DFT results

Task: estimate the PBE+D3(BJ) result for trigonal AuGaTe2 (11-20) (P3m1) (slab thickness = 8.8 Å).
Answer: electron affinity 4.17 eV

Q: What does DFT (LDA) give for V(Si)^× (site 2 of 2) in tetragonal GeSi5N8 (I-4) (28-atom simulation cell)?
A: The average outward displacement of the defect's nearest neighbors is 0.191 Å and the maximum atomic displacement in the host lattice is 0.237 Å.

Q: What does revTPSS give for V(Te)^× (site 6 of 6) in triclinic MgZn5Te6 (P1) (24-atom simulation cell)?
A: The theoretical maximum bandgap in the neighbourhood of the Fermi energy is 1.097 eV and the theoretical highest occupied to lowest unoccupied eigenvalue gap is 1.097 eV.

Q: What does PBE+D3(BJ) give for a sheet of Ga2TeSe (P-3m1) (3 layers)?
A: The mean nearest-neighbor separation is 2.518 Å, the thickness excluding van der Waals radii is 21.18 Å and the mean interlayer distance is 8.132 Å.

Q: What does DFT-PBE give for monoclinic indium niobate (0 0 1) (P2/c) (slab thickness = 7.8 Å)?
A: The E_surf is 1.13 J/m^2.

Q: What does DFT-PBEsol give for tetragonal MnAu2 (I4/mmm)?
A: The a-axis length is 3.341 Å, the c is 8.597 Å, the density ρ is 15.54 g/cm^3, the mean nearest-neighbor separation is 2.738 Å and the minimum atomic pair distance r_min is 2.738 Å.
Experimentally, it has a = 3.37 Å (MoSi2 type) and a density of 15.33 g/cm³ (body-centred tetragonal, powder, Debye-Scherrer X-ray diffraction).

Task: estimate the WC result for the (010) surface of InGa2PSb2 (Imm2) (8.6 Å film) (remark: doubtful: the gap is so narrow that the bands may be crossed or inverted).
Answer: theoretical band gap Eg 0.11 eV

Q: What does mBJ give for Ga substituting for Pb in PbSi2N4 (I-42d) (1 in 4) (remark: doubtful)?
A: The net spin magnetization integrated over the cell is 1 μ_B.